First-principles data

Si: silicon with 1 B added and 3 Si removed, in charge state −1, structure 33c2a7 was studied in PBEsol, where its energy relative to the initial configuration equals -2.27 eV.